| Crystal | Case | Functional | Remark | Result |
|---|---|---|---|---|
| gaseous SiF2(NCO) | name: difluoro(isocyanato)silicon | ωB97M-V//ωB97X-D3(BJ) | - | energy change on structural relaxation of the cation after vertical ionization -1.54 eV; negative-ion energy change on relaxing from the neutral's geometry -0.90 eV |
| gaseous CCl2BrI | name: bromodichloroiodomethane | ωB97M-V//ωB97X-D3(BJ) | the ion is at best metastable | energy change on structural relaxation of the cation after vertical ionization -0.29 eV |
| gaseous SeH(iPr) | name: hydrido(isopropyl)selenium | ωB97M-V//ωB97X-D3(BJ) | - | energy change on structural relaxation of the cation after vertical ionization -0.06 eV |
| gaseous C2F5CN | name: pentafluoropropionitrile | ωB97M-V//ωB97X-D3(BJ) | DFT may falsely share the charge between the ion's pieces | change in the cation's energy on relaxing from the neutral's geometry (the cation is much stretched) -1.38 eV |
| gaseous SiCpH2 | name: (cyclopentadienyl)dihydridosilicon | ωB97M-V//ωB97X-D3(BJ) | - | energy change on structural relaxation of the cation after vertical ionization -1.60 eV; E(anion, rearranged minimum) − E(anion, neutral geometry) -0.67 eV |
| gaseous GaH2(OMe) | name: dihydrido(methoxo)gallium | ωB97M-V//ωB97X-D3(BJ) | - | energy change on structural relaxation of the cation after vertical ionization -0.76 eV |
| gaseous InEt(hmds) | name: (bis(trimethylsilyl)amido)(ethyl)indium | ωB97M-V//ωB97X-D3(BJ) | - | energy change on structural relaxation of the cation after vertical ionization -1.21 eV; negative-ion energy change on relaxing from the neutral's geometry -0.60 eV |
| gaseous MoH(CO)5 | name: pentacarbonylhydridomolybdenum | ωB97M-V//ωB97X-D3(BJ) | spin-contaminated | energy change on structural relaxation of the cation after vertical ionization -1.01 eV |
| gaseous Ga(OEt)3 | name: triethoxogallium | ωB97M-V//ωB97X-D3(BJ) | - | energy change on structural relaxation of the cation after vertical ionization -0.76 eV |
| gaseous ZrF4(thf) | name: tetrafluoro(tetrahydrofuran)zirconium | ωB97M-V//ωB97X-D3(BJ) | - | energy change on geometry relaxation after vertical ionization of the neutral (cation breaks into loosely associated fragments) -1.02 eV |
| gaseous MnCl(CO) | name: carbonylchloromanganese | ωB97M-V//ωB97X-D3(BJ) | - | energy change on structural relaxation of the cation after vertical ionization -0.55 eV |
| gaseous ZrCl3(acac) | name: (acetylacetonato)trichlorozirconium | ωB97M-V//ωB97X-D3(BJ) | - | energy change on structural relaxation of the cation after vertical ionization -0.56 eV; negative-ion energy change on relaxing from the neutral's geometry -0.49 eV |
| gaseous InMeI | name: iodo(methyl)indium | ωB97M-V//ωB97X-D3(BJ) | - | energy change on structural relaxation of the cation after vertical ionization -0.99 eV; negative-ion energy change on relaxing from the neutral's geometry -0.53 eV |
| gaseous RhI2 | name: rhodium diiodide | ωB97M-V//ωB97X-D3(BJ) | a ground state's spin is unsure | ΔE_relax (cation, neutral geometry → rearranged cation geometry) -0.53 eV; negative-ion energy change on relaxing from the neutral's geometry -0.12 eV |
| gaseous Mo(CO)6 | name: hexacarbonylmolybdenum | ωB97M-V//ωB97X-D3(BJ) | - | energy change on structural relaxation of the cation after vertical ionization -0.36 eV |
| gaseous NbF5(OH2) | name: aquapentafluoroniobium | ωB97M-V//ωB97X-D3(BJ) | - | ΔE_relax (cation, neutral geometry → rearranged cation geometry) -2.20 eV; negative-ion energy change on relaxing from the neutral's geometry -0.94 eV |
| gaseous Si(OH)(OMe)3 | name: hydroxytrimethoxysilane | ωB97M-V//ωB97X-D3(BJ) | - | energy change on structural relaxation of the cation after vertical ionization -0.75 eV |
| gaseous HfF2 | name: hafnium difluoride | ωB97M-V//ωB97X-D3(BJ) | the spin-orbit correction may lower a closed shell slightly too much | energy change on structural relaxation of the cation after vertical ionization -0.26 eV; negative-ion energy change on relaxing from the neutral's geometry -0.16 eV |
| gaseous WClBr2 | name: dibromochlorotungsten | ωB97M-V//ωB97X-D3(BJ) | a ground state's spin is unsure | energy change on structural relaxation of the cation after vertical ionization -0.26 eV |
| gaseous SnMe3Cl | name: chlorotrimethyltin | ωB97M-V//ωB97X-D3(BJ) | - | energy change on structural relaxation of the cation after vertical ionization -0.83 eV |
| gaseous Ti(NMe2)2(OH) | name: bis(dimethylamido)(hydroxo)titanium | ωB97M-V//ωB97X-D3(BJ) | - | energy change on structural relaxation of the cation after vertical ionization -0.28 eV |
| gaseous TiF4(PMe3) | name: tetrafluoro(trimethylphosphine)titanium | ωB97M-V//ωB97X-D3(BJ) | - | energy change on geometry relaxation after vertical ionization of the neutral (cation breaks into loosely associated fragments) -1.79 eV; negative-ion energy change on relaxing from the neutral's geometry -0.84 eV |
| gaseous Ga(O2CH)3 | name: tris(formato)gallium | ωB97M-V//ωB97X-D3(BJ) | - | ΔE_relax (cation, neutral geometry → rearranged cation geometry) -1.28 eV |
| gaseous Mo(OH)3 | name: trihydroxomolybdenum | ωB97M-V//ωB97X-D3(BJ) | a ground state's spin is unsure | energy change on structural relaxation of the cation after vertical ionization -0.88 eV |